Computed values

At the r²SCAN level, trigonal LaLuAl₂O₆ (P3̄m1, trigonal) (remark: doubtful: it includes the strain energy of another functional's geometry) shows a ΔHf of -3.45 eV atom⁻¹.
At the WC level, cubic TaHfW₂ (Fm3̄m, cubic) shows a ΔHf of 0.05 eV atom⁻¹.
According to PBEsol, trigonal Cd₃HfRh₈ (P3m1, trigonal) has an average DOS within approximately ±0.4 eV of the Fermi level of 0.767 states/eV per atom.
According to LDA, triclinic ordered AgAl₀.₅In₀.₅S₀.₅Te₁.₅ (P1, triclinic) (remark: doubtful: it includes the strain energy of another functional's geometry) has a ΔHf of -0.28 eV atom⁻¹.
At the LDA level, trigonal Sr₂ZnH₆ (P3̄m1, trigonal) shows a direction-averaged hole mass mh (harmonic mean) of 0.342 m_0.
At the HISS level, rhombohedral MnAl₂PbO₆ (R3, rhombohedral) (remark: not the ground state) shows a cell volume per atom of 10.2 A^3/atom.
According to PET-OMat-S (machine-learned potential), orthorhombic ordered Si₀.₅Ge₀.₄Sn₀.₁ (Imm2, orthorhombic) has a bulk modulus B0 of 68 GPa.
At the HISS level, orthorhombic MgLa₃O (Pmmm, orthorhombic) shows a cell volume per atom of 27.9 A^3/atom.
At the MACE-MPA-0 (machine-learned potential) level, tetragonal TiHfIn (P4/nmm, tetragonal) shows a bulk modulus B0 of 97 GPa.
At the rev-vdW-DF2 level, VSnS2Se2 (P-3m1) shows an average DOS within approximately ±0.2 eV of the Fermi level of 0.293 states/eV per atom, a spin polarization near the Fermi level of 69.69 % and a largest single-site spin moment (m_max) of 1.147 Bohr magnetons.
According to r²SCAN, orthorhombic ordered Ta₂Al₀.₅Ga₀.₅ (Cmmm, orthorhombic) has an optical reflectivity at a wavelength of 589 nm of 52.45 %, a refractive index at 589 nm of 3.610, a refractive index at 193 nm of 1.642 and an extinction coefficient k at 193 nm of 2.471.
At the r²SCAN+rVV10 level, orthorhombic TaCr₂InB₄ (Pmmm, orthorhombic) shows a ΔHf of -0.33 eV atom⁻¹.
According to HISS, monoclinic ZrNbIr₁₀ (C2/m, monoclinic) has a cell volume per atom of 14.5 A^3/atom.
At the LDA level, rhombohedral CaSn₂Bi₂ (R3̄m, rhombohedral) shows a computed bandgap of 0.00 eV.
At the LDA+U level, CaMn3SiGe3O12 (R-3) (remark: not the ground state) shows a direction-averaged hole mass mh (harmonic mean) of 5.129 m_0 and a largest single-site spin moment (m_max) of 4.635 Bohr magnetons.
According to r²SCAN, tetragonal Mn₂FeIr₂CoGa₂ (P4̄m2, tetragonal) has a magnetic moment per atom of 1.42 μB per atom.